First-principles data

Compound	Symmetry	Method	avg. Im ε_inter for λ from 800 to 2500 nm
YRhPtAu	Pmmm	r²SCAN	19
La2NiSi	Amm2	r²SCAN	36
YSc2Au6	C2/m	r²SCAN	32
Nb2BN	Cmcm	r²SCAN	25
Nb2FeB2	Cmmm	r²SCAN	36
TiW3P4	Pm	r²SCAN	33
Y2CoGe4	Amm2	r²SCAN	24
Y6Ge2TeS3	C2/m	r²SCAN	8.3
Ca2Zn4Ga3Sn	P-4m2	r²SCAN	18
NbAuB	Cmcm	r²SCAN	36
Ti6GeN	R-3m	r²SCAN	31
Ba2ScTeO6	Fm-3m	r²SCAN	0.00